DFT results

| formula | symmetry | theory | result |
|---|---|---|---|
| CrNiPt2 | P4/mmm | r2SCAN meta-GGA | interband ε2 (3 eV) 19; interband ε2 (5 eV) 6.0 |
| LaNiGa3 | I-4m2 | r2SCAN meta-GGA | interband ε2 (3 eV) 14; interband ε2 (5 eV) 11 |
| tetragonal Pd₅Pt₄Ga₄ | No. 87 | r2SCAN meta-GGA | interband ε2 (0.5 eV) 85; interband ε2 (0.75 eV) 42; interband ε2 (1 eV) 33; interband ε2 (1.25 eV) 28; interband ε2 (1.5 eV) 23; interband ε2 (2 eV) 17 |
| tetragonal Ni₂Pd₃Au | No. 123 | r2SCAN meta-GGA | interband ε2 (0.5 eV) 85; interband ε2 (0.75 eV) 42; interband ε2 (1 eV) 35; interband ε2 (1.25 eV) 27; interband ε2 (1.5 eV) 25; interband ε2 (2 eV) 18 |